Computed values

crystal, system, method, remark, energy of the solute at its most stable segregation site minus that at an interstitial site in bulk NiSi2 [eV]
interstitial N at the coincidence interface of Si-terminated NiSi2(111) with N-terminated TiN(111), "areal solute density 1/0.88 nm⁻², commensurate 7:12 surface cells, θ = 10.9°, ε(TiN) = -2.8%, -2.8%", r2SCAN, "not checked against measurements; an idealized interface, with no sites tried inside the TiN", -1.91